First-principles data

a (10-11) grain boundary in Ru with C in hole 3 and its roomy atom taken out, in a 2-fold cell by PET-MAD (a learned potential) => segregation energy per point defect -0.126 eV, excess volume per unit area 0.697 angstrom
Σ5(310) grain boundary in copper with carbon segregated to interstitial site 3 by r²SCAN => segregation energy per point defect -0.876 eV, specific grain-boundary energy 0.274 J/m2, excess volume per unit area 0.516 angstrom, specific resistance 0.6888 fΩ m²
(11$\bar{2}$3) GB in ruthenium decorated with S in void 3 and missing its loosely packed Ru atom by PET-MAD (a learned potential) => segregation energy per point defect -2.04 eV, specific grain-boundary energy 0.56 J/m2, excess volume per unit area 0.620 angstrom
a Σ5(310) grain boundary in Cu with S in hole 1 by r²SCAN => segregation energy per point defect -0.735 eV, specific grain-boundary energy 0.386 J/m2, excess volume per unit area 0.894 angstrom, specific resistance 0.9166 fΩ m²